Simulation summary

Mn<sub>2</sub>FeNi<sub>9</sub> [P-3m1]
functional: HSE06
calculated band gap: 0.00 eV

FePt<sub>2</sub>Ni [P4/mmm], biaxial ε<sub>∥</sub> = -0.75%, (001) plane
functional: LDA
density of states within about 0.2 eV of the Fermi level: 0.972 states/eV per atom
mean Fermi velocity: 2.964 10⁵ m/s
spin polarisation near the Fermi level: -55.62 %
largest spin moment on one atom: 3.040 μB

LaGaWO<sub>6</sub> [P312]
functional: PET-OMat-S (machine-learned potential)
remark: without LO-TO splitting
highest zone-center phonon frequency: 762 cm-1

MoS2 [P-6m2]
functional: r²SCAN+D3(BJ)
lattice constant a: 3.168 Å
lattice constant c: 6.727 Å
density: 4.547 g/cm³
mean distance to the nearest neighbour: 2.400 Å
expt.: MoS2 (molybdenite, P63/mmc): density 4.9982 g/cm³ (299 K, X-ray diffraction)

C<sub>6</sub>H<sub>6</sub>N<sub>2</sub>O<sub>4</sub>Se [Cc]
functional: r²SCAN+D4
mean electron effective mass: 4.42 m_e

C<sub>5</sub>H<sub>6</sub>N<sub>2</sub>O<sub>5</sub> [P-1]
functional: G0W0+BSE
binding energy of the lowest direct exciton: 2.071 eV
energy of the lowest bright exciton: 4.115 eV
refractive index at 589 nm with excitons: 1.697

Be<sub>2</sub>Zn<sub>3</sub>Se<sub>2</sub>Te<sub>3</sub> [R3m]
functional: SCAN
mean electron effective mass: 0.18 m_e

Sc<sub>6</sub>BC [P2/m], biaxial ε<sub>∥</sub> = +1.6%, (001) plane
functional: PBEsol
volume: 20.2 Å³/atom